Simulation summary

- amorphous InGaO_x (In/Ga = 1/5), Ga atom (with a share of the trapped electrons; neighbours O at 1.86, 1.90 and 1.96 Å; nearest metal Ga at 2.62 Å; 1.41 Å from the defect) at an O vacancy (charge 0; the missing O was bonded to 1 In and 2 Ga; nearest metals Ga at 1.3 Å, Ga at 1.4 Å, In at 2.6 Å, Ga at 3.3 Å and In at 3.7 Å): r2SCAN meta-GGA (remark: such values missed their lab check; a learned potential made the glass) quadrupole interaction constant C_Q of the ⁷¹Ga nucleus -23.3 MHz, asymmetry ηQ of the quadrupole coupling tensor 0.54
- Ga2O3 in the amorphous state, Ga atom (bonded to 5 O; to 4 O without the defect; 3.53 Å from the defect) at interstitial H (charge -1; as H on metal; nearest metals Ga at 1.5 Å, Ga at 2.4 Å, Ga at 3.1 Å, Ga at 3.2 Å and Ga at 3.3 Å): LAK on r²SCAN geometries (remark: such values missed their lab check; a learned potential made the glass; usually not the lowest form at this charge) quadrupole interaction constant C_Q of the ⁷¹Ga nucleus -14.5 MHz
- amorphous GaZnO_x (Ga/Zn = 2/1), Ga atom (bonded to 5 O; 2.40 Å from the defect) at interstitial H (charge +1; as a hydroxyl; nearest metals Ga at 2.4 Å, Ga at 2.4 Å, Ga at 2.6 Å, Ga at 2.9 Å and Ga at 2.9 Å): r2SCAN meta-GGA (remark: such values missed their lab check; a learned potential made the glass; includes a lasting rearrangement of the glass) quadrupole interaction constant C_Q of the ⁷¹Ga nucleus 15.1 MHz, asymmetry ηQ of the quadrupole coupling tensor 0.09